DFT results

Mn5FePt2Ni8 (P-1) by DFT (r2SCAN) (remark: doubtful) => energy of mixing from Fe3PtNi4 and Mn3PtNi4 in the C2/m structure 1.402 meV/atom